Q: What does r2SCAN (VASP) give for Ge on C's site at the intrinsic stacking fault on (111) in C (Fd-3m) (charge 0, relative to its site in the bulk) (remark: not checked against measurements)?
A: The site energy (0.3 Å from the fault's middle, in hexagonal stacking) is -0.506 eV, the site energy (1.8 Å from the fault's middle, in hexagonal stacking) is -0.270 eV, the site energy (2.3 Å from the fault's middle, in cubic stacking) is -0.199 eV, the site energy (3.9 Å from the fault's middle, in cubic stacking) is 0.042 eV and the site energy (10.1 Å from the fault's middle, in cubic stacking) is -0.001 eV.